crystal; space group; case; theory; remark; result
Sr2Pt4NiSi3; P-4m2; neutral Pt-on-Si antisite (4-fold site), 30-atom cell; PBEsol; -; average DOS within approximately ±0.4 eV of the Fermi level 0.599 states/eV per atom
AlB2-type ZrB2; -; Co_Zr, 1 in 8; PBEsol; -; "average DOS within approximately ±0.4 eV of the Fermi level 0.242 states/eV per atom; spin polarization around the Fermi energy -21.06 %; total spin magnetic moment of the cell 1.597 μB; largest local magnetic moment (spin contribution) 1.339 μB"
Ag12Ga3Sn; P4/mmm; neutral Ag vacancy (site 2 of 5), 32-atom cell; HSE06; doubtful; average DOS within approximately ±0.4 eV of the Fermi level 0.317 states/eV per atom
Ca3Cu2Ni2As4; P-3m1; V_Ni^{0}, 33-atom cell; OFR2; -; average DOS within approximately ±0.4 eV of the Fermi level 0.407 states/eV per atom
MgAg2Zn; Fm-3m; Pb_Mg, 1 in 8; r²SCAN+rVV10+SOC; -; average DOS within approximately ±0.4 eV of the Fermi level 0.248 states/eV per atom
La2PTe; R-3m; S_Te, 1 in 7; HSE12; -; average DOS within approximately ±0.4 eV of the Fermi level 0.319 states/eV per atom
Ti4Ni7Ge6; Im-3m; Co_Ni (6-fold site), 1 in 14; vdW-DF3-opt1; -; average DOS within approximately ±0.4 eV of the Fermi level 0.880 states/eV per atom
MgTi3C; Pm-3m; -; SG4; -; average DOS within approximately ±0.4 eV of the Fermi level 0.657 states/eV per atom
Fe6NiGaN2; Fm-3m; Ni_Ga^{0}, 40-atom cell; r²SCAN; -; "average DOS within approximately ±0.4 eV of the Fermi level 0.766 states/eV per atom; spin polarization around the Fermi energy -71.74 %; total spin magnetic moment of the cell 64.14 μB; largest local magnetic moment (spin contribution) 2.569 μB"
Sc4IrCoNi2; R-3m; Hf_Sc (8-fold site), 1 in 16; BEEF-vdW; -; average DOS within approximately ±0.4 eV of the Fermi level 0.658 states/eV per atom
Nb2WMoS8; Pm; Ta_Nb (site 1 of 2), 1 in 4; OFR2; -; average DOS within approximately ±0.4 eV of the Fermi level 0.474 states/eV per atom
Hf3S4Te2; P3m1; Nb_Hf (site 2 of 3), 1 in 12; rVV10; -; average DOS within approximately ±0.4 eV of the Fermi level 0.318 states/eV per atom
Mg4IrPtSn2; P-6m2; Mn_Ir, 1 in 4; HSE06; -; "average DOS within approximately ±0.4 eV of the Fermi level 0.240 states/eV per atom; spin polarization around the Fermi energy -23.60 %; largest local magnetic moment (spin contribution) 4.068 μB"
UOTe; P4/nmm; -; PBEsol+U; doubtful; "average DOS within approximately ±0.4 eV of the Fermi level 0.138 states/eV per atom; spin polarization around the Fermi energy 34.76 %"
Pt2Pd4GeSi2; P1; Fe_Pt (3-fold site), 1 in 6; HSE06; -; "average DOS within approximately ±0.4 eV of the Fermi level 0.155 states/eV per atom; spin polarization around the Fermi energy -10.48 %; total spin magnetic moment of the cell 2.752 μB; largest local magnetic moment (spin contribution) 2.990 μB"
Ti2Nb2CN3; P4/mmm; N_C^{0}, 32-atom cell; r²SCAN+D3(BJ)-ATM; -; average DOS within approximately ±0.4 eV of the Fermi level 0.434 states/eV per atom
FePt6Pd; P4/mmm; Pd_Fe^{0}, 32-atom cell; r²SCAN; -; "average DOS within approximately ±0.4 eV of the Fermi level 1.011 states/eV per atom; spin polarization around the Fermi energy -8.54 %; total spin magnetic moment of the cell 17.4 μB; largest local magnetic moment (spin contribution) 3.512 μB"
SnSi5C2Ge4; P1; neutral Ge vacancy (site 2 of 4), 24-atom cell; r²SCAN; -; average DOS within approximately ±0.4 eV of the Fermi level 0.128 states/eV per atom
WVS3Se; P3m1; Vac_V^{0} (next to 3 S and 3 Se), 36-atom cell; r²SCAN+D3(BJ); doubtful: the cells may differ in a second way, such as a distortion that only some of them made, so their differences needn't come from the stated change; "average DOS within approximately ±0.4 eV of the Fermi level 0.250 states/eV per atom; spin polarization around the Fermi energy 3.57 %; total spin magnetic moment of the cell 3.369 μB"
Nb; -; -; HSE06; -; average DOS within approximately ±0.4 eV of the Fermi level 1.220 states/eV per atom
Mg4RhGa; I4/mcm; -; mBEEF; -; average DOS within approximately ±0.4 eV of the Fermi level 0.367 states/eV per atom
4H-NbSe2; P-6m2; Zr_Nb (site 3 of 3), 1 in 12; HSE06+D3(BJ); -; average DOS within approximately ±0.4 eV of the Fermi level 0.594 states/eV per atom
La2Pt4AlSi3; C222; Pb_Si (4-fold site), 1 in 9; HSE06; -; average DOS within approximately ±0.4 eV of the Fermi level 0.397 states/eV per atom
ScCo2ZnGe2; P-3m1; Ga substituting for Zn, 1 in 6; PBEsol; -; average DOS within approximately ±0.4 eV of the Fermi level 0.653 states/eV per atom
V2GaC; P6_3/mmc; Au_Ga, 1 in 8; HSE06; -; average DOS within approximately ±0.4 eV of the Fermi level 0.409 states/eV per atom
Nb3Ir; Pm-3n; -; vdW-DF3-opt1; -; average DOS within approximately ±0.4 eV of the Fermi level 0.801 states/eV per atom
SrMo2Si2C; P4/mmm; P_C, 1 in 4; r²SCAN; -; average DOS within approximately ±0.4 eV of the Fermi level 0.476 states/eV per atom
NiCuSn4; P4/mmm; Cd substituting for Sn, 1 in 16; r²SCAN+SOC; -; average DOS within approximately ±0.4 eV of the Fermi level 0.371 states/eV per atom
pyrite-type PdSe2; -; Zn_Pd, 1 in 8; r²SCAN; -; average DOS within approximately ±0.4 eV of the Fermi level 0.534 states/eV per atom
Ti2Ir2Co2ZnGa; P-4m2; Mn_Ti (site 2 of 2), 1 in 8; PBEsol; -; "average DOS within approximately ±0.4 eV of the Fermi level 0.440 states/eV per atom; spin polarization around the Fermi energy 43.37 %; total spin magnetic moment of the cell 7.218 μB; largest local magnetic moment (spin contribution) 3.029 μB"
In5Te2Se2S; R3m; P_S, 1 in 4; LDA; -; average DOS within approximately ±0.4 eV of the Fermi level 0.404 states/eV per atom
Al2PAs; C2/m; -; OFR2; -; average DOS within approximately ±0.4 eV of the Fermi level 0.208 states/eV per atom